According to rVV10, hexagonal cadmium monosulfide has a reciprocal of the direction-averaged inverse hole effective mass of 0.274 m₀. In experiments on CdS (P63mc), the hole mass is 0.8 m_e (wurtzite).
According to PBE, berlinite-type gallium(III) phosphate ((0001)-plane biaxial strain: -0.75%) (remark: doubtful: the differences between the cells may be largely numerical noise or rounding) has a reciprocal of the direction-averaged inverse hole effective mass of 8.059 m₀.
At the PBE level, Tl3SbTe3 in R3m shows a reciprocal of the direction-averaged inverse hole effective mass of 0.780 m₀.
At the LDA level, an isolated sheet of Sc2Ge2Se5 (remark: doubtful) shows a reciprocal of the direction-averaged inverse hole effective mass of 0.376 m₀.
At the r2SCAN level, HfSi5C6 in P3m1 shows a reciprocal of the direction-averaged inverse hole effective mass of 0.747 m₀.
According to PBE+D3(BJ), MgZn6Se7 in No. 160 ((0001)-plane biaxial strain: +1.6%) has a reciprocal of the direction-averaged inverse hole effective mass of 0.299 m₀.
At the LDA level, ZrTiN2O in Cc (-2% biaxial strain in the (001) plane) shows a reciprocal of the direction-averaged inverse hole effective mass of 1.620 m₀.
According to PBEsol, InGa3Tl2P6 in P-4m2 has a reciprocal of the direction-averaged inverse hole effective mass of 0.075 m₀.
At the PBE+D3(BJ) level, TiAsCl in No. 156 shows a reciprocal of the direction-averaged inverse hole effective mass of 1.665 m₀, a polycrystalline shear modulus in the Voigt-Reuss-Hill approximation of 24.77 GPa, a Hill Young's modulus E_H of 60.62 GPa, a second-order elastic constant C11 of 106.1 GPa and a second-order elastic constant C12 of 24.69 GPa.
According to optB86b-vdW, ilmenite-type lithium metaarsenate in No. 148 (remark: doubtful) has a reciprocal of the direction-averaged inverse hole effective mass of 3.096 m₀.
According to PBE, HfTiCl8 in No. 3 (remark: doubtful) has a reciprocal of the direction-averaged inverse hole effective mass of 2.083 m₀.
At the PBEsol level, LuLaTa2O8 in No. 3 (remark: doubtful) shows a reciprocal of the direction-averaged inverse hole effective mass of 2.342 m₀.
According to PBE, SrAl2ZrO6 in No. 155 (remark: doubtful) has a reciprocal of the direction-averaged inverse hole effective mass of 1.942 m₀.
At the PBE level, MgZnO2 in P-4m2 shows a reciprocal of the direction-averaged inverse hole effective mass of 0.797 m₀.
According to PBE, NaCuO in P4/mmm (remark: doubtful) has a reciprocal of the direction-averaged inverse hole effective mass of 1.825 m₀.
According to PBEsol, RuIn3 in No. 136 (remark: doubtful: the gap is so narrow that the bands may be inverted) has a reciprocal of the direction-averaged inverse hole effective mass of 0.281 m₀.
At the PBEsol level, GaAl3As3P in R3m shows a reciprocal of the direction-averaged inverse hole effective mass of 0.207 m₀, a polycrystalline shear modulus in the Voigt-Reuss-Hill approximation of 41.96 GPa, a Hill Young's modulus E_H of 106.1 GPa, a second-order elastic constant C11 of 139.4 GPa and a second-order elastic constant C12 of 47.54 GPa.
At the PBE level, Si2GeO6 in No. 5 ((001)-plane biaxial strain: -2%) (remark: doubtful) shows a reciprocal of the direction-averaged inverse hole effective mass of 3.944 m₀.
According to SCAN, In5BN6 in No. 157 has a reciprocal of the direction-averaged inverse hole effective mass of 0.162 m₀.
According to PBE, Sr2TiPbO6 in No. 225 (remark: doubtful) has a reciprocal of the direction-averaged inverse hole effective mass of 1.184 m₀.
At the PBE level, MgZnSiO4 in No. 12 (uniaxial [010] strain of -2%) (remark: doubtful) shows a reciprocal of the direction-averaged inverse hole effective mass of 2.990 m₀.
At the PBEsol level, bismuth indate in No. 155 shows a reciprocal of the direction-averaged inverse hole effective mass of 1.289 m₀.
According to GLLB-SC, an isolated sheet of ZnCdP2S6 has a reciprocal of the direction-averaged inverse hole effective mass of 0.769 m₀.
At the WC level, LaAsIn2O6 in No. 164 shows a reciprocal of the direction-averaged inverse hole effective mass of 2.232 m₀.
According to PBEsol, Sr2TiSnO6 in No. 123 (at a pressure of 8 GPa) (remark: doubtful) has a reciprocal of the direction-averaged inverse hole effective mass of 1.051 m₀.
At the TASK level, Cd2HgSeTe2 in I-4m2 shows a reciprocal of the direction-averaged inverse hole effective mass of 0.200 m₀.
According to PBEsol+D3(BJ), NaN3 in C2/m has a reciprocal of the direction-averaged inverse hole effective mass of 2.288 m₀.
At the revPBE level, Na8SeS3 in No. 221 shows a reciprocal of the direction-averaged inverse hole effective mass of 0.992 m₀.
According to SCAN, Cd3SSeTe in No. 156 (remark: doubtful: the gap is so narrow that the bands may be inverted) has a reciprocal of the direction-averaged inverse hole effective mass of 0.192 m₀.
At the rev-vdW-DF2 level, WMo3S4Se4 in Pm (+1% biaxial strain in the (001) plane) shows a reciprocal of the direction-averaged inverse hole effective mass of 0.856 m₀, an energy difference ΔE with respect to the unstrained lattice of 2.650 meV/atom and an average of the two in-plane principal stresses (tension taken as positive) of 2.335 GPa.
According to PBE, anatase hafnium(IV) oxide (remark: doubtful) has a reciprocal of the direction-averaged inverse hole effective mass of 1.117 m₀.
According to r2SCAN, WSSe in No. 187 has a reciprocal of the direction-averaged inverse hole effective mass of 0.678 m₀.